## tetragonal ZrSeF2 [P4/nmm, no. 129]
r²SCAN+rVV10 results
magnetic moment per atom: 0.0 μB/atom

## rhombohedral TiTaN3 [R3c, no. 161]
DFT-r2SCAN results
calculated minimum vertical gap between the valence and conduction bands: 1.52 eV